Simulation summary

When Sn2Ga2Ba (I4/mmm, No. 139) is calculated with r2SCAN, the barium 5p occupation number per atom is 6.0, the centre of gravity of the occupied Ba 5p states with respect to the Fermi energy is -14.51 eV, the gallium 4s occupation number per atom is 1.4, the centre of gravity of the occupied Ga 4s states with respect to the Fermi energy is -5.96 eV, the gallium 4p occupation number per atom is 2.2 and the centre of gravity of the occupied Ga 4p states with respect to the Fermi energy is -3.41 eV.
We ran r²SCAN+rVV10 on C6H8N4O4 (Cc, No. 9) and found that its nitrogen 2p occupation number per atom is 3.1 and its occupied N 2p band center relative to the valence band maximum is -6.04 eV.
When NpHgPbCl6 (P-31c, No. 163) is calculated with r²SCAN+rVV10, the neptunium 5f occupation number per atom is 3.8, the occupied Np 5f band center relative to the valence band maximum is -1.67 eV, the chlorine 3p occupation number per atom is 5.3 and the occupied Cl 3p band center relative to the valence band maximum is -3.37 eV.
When Sc3CO2 (Immm, No. 71) is calculated with r2SCAN, the scandium 3d occupation number per atom is 1.6, the centre of gravity of the occupied Sc 3d states with respect to the Fermi energy is -4.09 eV, the carbon 2p occupation number per atom is 3.5, the centre of gravity of the occupied C 2p states with respect to the Fermi energy is -2.97 eV, the oxygen 2p occupation number per atom is 5.0 and the centre of gravity of the occupied O 2p states with respect to the Fermi energy is -6.53 eV.
We ran r²SCAN+rVV10 on C3H5N7O2 (Cc) and found that its nitrogen 2p occupation number per atom is 3.3 and its occupied N 2p band center relative to the valence band maximum is -4.96 eV.
When AlGaZn2Ti2 (P-6m2, No. 187) is calculated with r2SCAN, the titanium 3d occupation number per atom is 3.1, the centre of gravity of the occupied Ti 3d states with respect to the Fermi energy is -1.59 eV, the zinc 3d occupation number per atom is 9.9, the centre of gravity of the occupied Zn 3d states with respect to the Fermi energy is -7.80 eV, the gallium 4s occupation number per atom is 1.3 and the centre of gravity of the occupied Ga 4s states with respect to the Fermi energy is -7.29 eV.
We ran r2SCAN on In5AuPd6 (Immm, No. 71) and found that its indium 5p occupation number per atom is 2.1 and its centre of gravity of the occupied In 5p states with respect to the Fermi energy is -3.85 eV.
When PaRh2Pt (P4/mmm) is calculated with r2SCAN, the protactinium 6d occupation number per atom is 3.2, the centre of gravity of the occupied Pa 6d states with respect to the Fermi energy is -3.64 eV, the protactinium 5f occupation number per atom is 1.7, the centre of gravity of the occupied Pa 5f states with respect to the Fermi energy is -2.34 eV, the rhodium 4d occupation number per atom is 8.2 and the centre of gravity of the occupied Rh 4d states with respect to the Fermi energy is -2.65 eV.
We ran r2SCAN on BiAu2Ho5 (I4/mcm, No. 140) and found that its holmium 5d occupation number per atom is 2.1, its centre of gravity of the occupied Ho 5d states with respect to the Fermi energy is -1.90 eV, its gold 5d occupation number per atom is 9.5, its centre of gravity of the occupied Au 5d states with respect to the Fermi energy is -5.23 eV, its bismuth 6s occupation number per atom is 1.6 and its centre of gravity of the occupied Bi 6s states with respect to the Fermi energy is -11.36 eV.
We ran r2SCAN on Hf2RhCu (P4/mmm) and found that its hafnium 5d occupation number per atom is 3.0, its centre of gravity of the occupied Hf 5d states with respect to the Fermi energy is -2.72 eV, its rhodium 4d occupation number per atom is 8.2, its centre of gravity of the occupied Rh 4d states with respect to the Fermi energy is -3.39 eV, its copper 3d occupation number per atom is 9.6 and its centre of gravity of the occupied Cu 3d states with respect to the Fermi energy is -3.54 eV.
When C10H12CdCl2CuN4O7 (P-1, No. 2) is calculated with r²SCAN+rVV10, the copper 3d occupation number per atom is 9.2, the occupied Cu 3d band center relative to the valence band maximum is -2.08 eV, the cadmium 4d occupation number per atom is 10, the occupied Cd 4d band center relative to the valence band maximum is -6.59 eV, the carbon 2p occupation number per atom is 2.2 and the occupied C 2p band center relative to the valence band maximum is -5.63 eV.
When TaSbS4 (P2/m) is calculated with r²SCAN+rVV10, the tantalum 5d occupation number per atom is 3.5, the antimony 5s occupation number per atom is 1.8, the centre of gravity of the occupied Sb 5s states with respect to the Fermi energy is -8.79 eV, the antimony 5p occupation number per atom is 2.3, the sulfur 3p occupation number per atom is 4.5 and the centre of gravity of the occupied S 3p states with respect to the Fermi energy is -3.51 eV.
We ran r2SCAN on Pd9Mg2Sc (P4/mmm, No. 123) and found that its scandium 3d occupation number per atom is 1.7, its centre of gravity of the occupied Sc 3d states with respect to the Fermi energy is -2.66 eV, its palladium 4d occupation number per atom is 9.4 and its centre of gravity of the occupied Pd 4d states with respect to the Fermi energy is -2.62 eV.
When InPt6Sc12 (Im-3, No. 204) is calculated with r2SCAN, the scandium 3d occupation number per atom is 1.8, the centre of gravity of the occupied Sc 3d states with respect to the Fermi energy is -1.79 eV, the platinum 5d occupation number per atom is 9.0, the centre of gravity of the occupied Pt 5d states with respect to the Fermi energy is -3.83 eV, the indium 5s occupation number per atom is 1.3 and the centre of gravity of the occupied In 5s states with respect to the Fermi energy is -5.85 eV.
When NiCoTi2 (P4/mmm, No. 123) is calculated with r2SCAN, the titanium 3d occupation number per atom is 2.9, the centre of gravity of the occupied Ti 3d states with respect to the Fermi energy is -2.29 eV, the cobalt 3d occupation number per atom is 7.8, the centre of gravity of the occupied Co 3d states with respect to the Fermi energy is -2.65 eV, the nickel 3d occupation number per atom is 8.8 and the centre of gravity of the occupied Ni 3d states with respect to the Fermi energy is -2.60 eV.
When Sc4GeSe3 (Cmmm, No. 65) is calculated with r2SCAN, the scandium 3d occupation number per atom is 1.9, the centre of gravity of the occupied Sc 3d states with respect to the Fermi energy is -3.13 eV, the germanium 4s occupation number per atom is 1.4, the centre of gravity of the occupied Ge 4s states with respect to the Fermi energy is -8.99 eV, the germanium 4p occupation number per atom is 3.4 and the centre of gravity of the occupied Ge 4p states with respect to the Fermi energy is -2.38 eV.
When La4FeSb2Se10 (Pbcm) is calculated with r²SCAN+rVV10, the lanthanum 5d occupation number per atom is 1.8, the lanthanum 4f occupation number per atom is 0.2, the occupied La 4f band center relative to the valence band maximum is -2.21 eV, the iron 3d occupation number per atom is 6.4, the occupied Fe 3d band center relative to the valence band maximum is -3.45 eV and the antimony 5s occupation number per atom is 1.8.
When Bi2Sc2Ba2P (I4/mmm, No. 139) is calculated with r²SCAN+rVV10, the bismuth 6p occupation number per atom is 4.5, the centre of gravity of the occupied Bi 6p states with respect to the Fermi energy is -2.62 eV, the phosphorus 3p occupation number per atom is 4.3 and the centre of gravity of the occupied P 3p states with respect to the Fermi energy is -3.63 eV.
We ran r²SCAN+rVV10 on CaGeS2 (P2_1/m, No. 11) and found that its germanium 4s occupation number per atom is 1.9, its occupied Ge 4s band center relative to the valence band maximum is -6.74 eV, its germanium 4p occupation number per atom is 1.8, its sulfur 3p occupation number per atom is 4.9 and its occupied S 3p band center relative to the valence band maximum is -3.07 eV.
We ran r²SCAN+U on MoYbSr2O6 (P2_1/c, No. 14) and found that its oxygen 2p occupation number per atom is 5.0 and its occupied O 2p band center relative to the valence band maximum is -3.72 eV.
When ZrTi3C2Sb2 (P3m1) is calculated with r2SCAN, the zirconium 4d occupation number per atom is 3.1, the titanium 3d occupation number per atom is 2.9, the centre of gravity of the occupied Ti 3d states with respect to the Fermi energy is -2.52 eV, the carbon 2p occupation number per atom is 3.4, the centre of gravity of the occupied C 2p states with respect to the Fermi energy is -3.51 eV and the antimony 5s occupation number per atom is 1.6.
When rubidium hexafluoroplatinate(IV) (P-3m1, No. 164) is calculated with r2SCAN, the rubidium 4p occupation number per atom is 6.0, the occupied Rb 4p band center relative to the valence band maximum is -8.16 eV, the platinum 5d occupation number per atom is 7.4, the occupied Pt 5d band center relative to the valence band maximum is -3.10 eV, the fluorine 2p occupation number per atom is 5.6 and the occupied F 2p band center relative to the valence band maximum is -3.22 eV.
When HfU2Tl2Se6 (C2/m, No. 12) is calculated with r²SCAN+rVV10, the thallium 6s occupation number per atom is 1.9, the occupied Tl 6s band center relative to the valence band maximum is -5.74 eV, the thallium 6p occupation number per atom is 0.9, the uranium 6d occupation number per atom is 2.1, the uranium 5f occupation number per atom is 3.1 and the occupied U 5f band center relative to the valence band maximum is -0.60 eV.
When CuPt2Hf (I4/mmm, No. 139) is calculated with r2SCAN, the hafnium 5d occupation number per atom is 3.0, the centre of gravity of the occupied Hf 5d states with respect to the Fermi energy is -3.53 eV, the platinum 5d occupation number per atom is 8.9, the centre of gravity of the occupied Pt 5d states with respect to the Fermi energy is -3.88 eV, the copper 3d occupation number per atom is 9.7 and the centre of gravity of the occupied Cu 3d states with respect to the Fermi energy is -2.97 eV.